DFT results

Crystal; Case; Functional; Remark; Change in the ferromagnetic slab's spin moment on coating [μB per molecule]
(0001) face of bare cobalt; ordered monolayer of the thiol C12H23F3S (R-SH → RS* + ½ H2, R = 12,12,12-trifluorododecyl), 1-molecule cell, 3.81 molecules/nm²; optB88-vdW on rev-vdW-DF2 geometries; "not checked against measurements; uncertain by about 0.2 μB"; -0.5